Computed values

formula & symmetry & observed & functional & remark & result \\
\hline
ordered ScSb0.25As0.75 & Pm-3m & - & PET-OMAD-S (machine-learned potential) & - & G_VRH 44.06 GPa; Hill-averaged Young's modulus 111.6 GPa; maximum zone-centre phonon frequency ω_max of the modelled cell 291.1 cm-1; energy of mixing ΔE_mix (reference states: ScSb and ScAs, both in space group Fm-3m) 49.45 meV atom⁻¹; Poisson's ratio νH in the Hill approximation 0.267; polycrystalline longitudinal sound velocity 5.172 km/s \\
BaTiV2O8 & P-3m1 & - & GGA-PBEsol & - & G_VRH 33.60 GPa; Hill-averaged Young's modulus 87.90 GPa; elastic stiffness coefficient c11 149.9 GPa; elastic stiffness coefficient c12 76.88 GPa; elastic stiffness coefficient c13 39.81 GPa \\
In3B2As5 & R3m & - & SevenNet-l3i5 (machine-learned potential) & - & G_VRH 10.42 GPa; Hill-averaged Young's modulus 29.22 GPa; elastic stiffness coefficient c11 54.39 GPa; elastic stiffness coefficient c12 45.73 GPa; elastic stiffness coefficient c13 33.21 GPa; elastic stiffness coefficient c33 133.6 GPa \\
ordered Rb2S0.5Se0.5 & P4/mmm & - & PET-MAD-S 1.6+D3(BJ) (machine-learned potential) & - & G_VRH 7.17 GPa; Hill-averaged Young's modulus 18.90 GPa; elastic stiffness coefficient c11 26.81 GPa; elastic stiffness coefficient c12 13.81 GPa; elastic stiffness coefficient c13 11.13 GPa; elastic stiffness coefficient c33 29.78 GPa \\
aluminum tantalum oxide (AlTaO4) & F-43m & - & GGA-PBEsol & - & G_VRH 21.31 GPa; Hill-averaged Young's modulus 59.66 GPa; elastic stiffness coefficient c11 117.8 GPa; elastic stiffness coefficient c12 90.33 GPa; elastic stiffness coefficient c44 28.63 GPa \\
CdSiS3 & R-3 & - & PET-OMat-S+D3(BJ) (machine-learned potential) & - & G_VRH 19.41 GPa; Hill-averaged Young's modulus 53.91 GPa; elastic stiffness coefficient c11 157.5 GPa; elastic stiffness coefficient c12 73.88 GPa; elastic stiffness coefficient c13 41.70 GPa; elastic stiffness coefficient c33 115.5 GPa \\
MgSiO3 & R32 & MgSiO3 (enstatite, orthorhombic pyroxene): shear modulus 75.7 GPa (298 K, isotropic average); MgSiO3 (phase not stated): Young's modulus 90 GPa (ceramic) & PET-OMat-S (machine-learned potential) & - & G_VRH 117.4 GPa; Hill-averaged Young's modulus 294.9 GPa; elastic stiffness coefficient c11 350.8 GPa; elastic stiffness coefficient c12 144.3 GPa; elastic stiffness coefficient c13 99.97 GPa; elastic stiffness coefficient c33 428.3 GPa \\
barium palladium platinum telluride (Ba4PdPt3Te4) & C2 & - & r²SCAN & - & G_VRH 25.04 GPa; Hill-averaged Young's modulus 66.30 GPa; maximum zone-centre phonon frequency ω_max of the modelled cell 162.3 cm-1; energy of mixing ΔE_mix (reference states: BaPdTe and BaPtTe, both in space group I41md) 1.008 meV atom⁻¹; Poisson's ratio νH in the Hill approximation 0.324; polycrystalline longitudinal sound velocity 3.408 km/s \\
magnesium beryllium selenide (Mg3BeSe4) & P-43m & - & PET-OMAD-S (machine-learned potential) & - & G_VRH 20.46 GPa; Hill-averaged Young's modulus 54.24 GPa; maximum zone-centre phonon frequency ω_max of the modelled cell 437.4 cm-1; energy of mixing ΔE_mix (reference states: MgSe and BeSe, both in space group F-43m) 38.39 meV atom⁻¹; Poisson's ratio νH in the Hill approximation 0.326; polycrystalline longitudinal sound velocity 4.750 km/s \\
ordered KLiSe0.5Te0.5 & P4mm & - & GGA-PBEsol & - & G_VRH 14.35 GPa; Hill-averaged Young's modulus 35.84 GPa; elastic stiffness coefficient c11 47.53 GPa; elastic stiffness coefficient c12 8.75 GPa; elastic stiffness coefficient c13 16.24 GPa \\
CaC2N2SeS & P-1 & - & MACE-MPA-0+D3(BJ) (machine-learned potential) & - & G_VRH 8.56 GPa; Hill-averaged Young's modulus 22.68 GPa; maximum zone-centre phonon frequency ω_max of the modelled cell 2058 cm-1; Poisson's ratio νH in the Hill approximation 0.325; polycrystalline longitudinal sound velocity 3.587 km/s; isotropic aggregate VS 1.827 km/s \\
sodium lithium selenide (NaLiSe) & F-43m & - & PET-OMAD-S+D3(BJ) (machine-learned potential) & - & G_VRH 13.48 GPa; Hill-averaged Young's modulus 35.88 GPa; elastic stiffness coefficient c11 59.10 GPa; elastic stiffness coefficient c12 23.56 GPa; elastic stiffness coefficient c44 11.19 GPa; Poisson's ratio νH in the Hill approximation 0.331 \\
gallium vanadium oxide (GaVO4) & C2/m & - & GGA-PBEsol & - & G_VRH 61.30 GPa; Hill-averaged Young's modulus 163.0 GPa; maximum zone-centre phonon frequency ω_max of the modelled cell 942.2 cm-1; Poisson's ratio νH in the Hill approximation 0.329; polycrystalline longitudinal sound velocity 7.301 km/s; isotropic aggregate VS 3.682 km/s \\
ScNi2Ge2 & I4/mmm & - & SevenNet-0 (machine-learned potential) & - & G_VRH 21.95 GPa; Hill-averaged Young's modulus 62.28 GPa; elastic stiffness coefficient c11 142.4 GPa; elastic stiffness coefficient c12 108.0 GPa; elastic stiffness coefficient c13 126.4 GPa; elastic stiffness coefficient c33 173.9 GPa \\
intermetallic Ir3Al5 & P2/m & - & PET-MAD-S 1.6 (machine-learned potential) & - & G_VRH 61.12 GPa; Hill-averaged Young's modulus 158.4 GPa; Poisson's ratio νH in the Hill approximation 0.296; polycrystalline longitudinal sound velocity 4.716 km/s; isotropic aggregate VS 2.540 km/s; θD^el 337.9 K \\
intermetallic NiCuAl2 & R3m & - & EAM (force field) & doubtful: it relaxed to a cell whose proportions differ from the given one's by over 8% & G_VRH 25.95 GPa; Hill-averaged Young's modulus 69.97 GPa; elastic stiffness coefficient c11 119.6 GPa; elastic stiffness coefficient c12 66.82 GPa; elastic stiffness coefficient c13 50.11 GPa; elastic stiffness coefficient c33 119.6 GPa \\